First-principles data

a free-standing (110) film of 8 cation layers cut from polar orthorhombic (Pca21) HfO2, polar axis c, at +3% biaxial strain, bare / r²SCAN+rVV10 (remark: not checked against measurements; the k-mesh can miss a band edge) / mean electron affinity χ of the two faces, referenced to the bulk conduction band minimum: 1.36 eV
slab model of the monoclinic ZrO2 (110) surface (P21/c, free-standing, 7 cation layers), bare / r²SCAN+rVV10 (remark: not checked against measurements; the k-mesh can miss a band edge) / electron affinity χ referenced to the bulk CBM on the side with the higher vacuum level: 2.03 eV / electron affinity from the bulk CBM at the surface with the lower vacuum level: 1.97 eV
free-standing (011) slab of polar orthorhombic (Pca21) Hf0.5Zr0.5O2 with 6 cation layers, polar axis c, Hf and Zr in alternate planes, with 1 × (OH⁻ added on the positive face and H⁺ added on the negative face) per 37 Å² cell / HSE06 on r²SCAN+rVV10 geometries (remark: not checked against measurements; sensitive to the arrangement of H; the k-mesh can miss a band edge) / χ (bulk CBM, P⁺ surface): 2.40 eV / electron affinity of the P− face measured from the bulk EC: 1.15 eV
unsupported (101) slab of rutile TiO2 (space group P42/mnm) containing 7 cation layers, bare / one-shot HSE06 on r²SCAN+rVV10 orbitals and geometries (remark: not checked against measurements; one-shot gaps come out too wide in this compound; the k-mesh can miss a band edge) / electron affinity χ (two-surface average): 3.70 eV / calculated band gap Eg (counting any surface states): 3.9 eV